Computed values

Formula  Space group  Functional  Result
RaCd2Sb2  P-3m1  r2SCAN+rVV10 shifted to the HSE06 gap  ordinary refractive index at 589 nm 4.43; refractive index for 589 nm light polarised parallel to the c-axis 4.82
Li3Cu3Ta2S8  I222  r2SCAN shifted to the HSE06 gap  refractive index along the a axis at 589 nm 2.51; refractive index n_b at 589 nm 2.24; refractive index for 589 nm light polarised parallel to the c-axis 2.41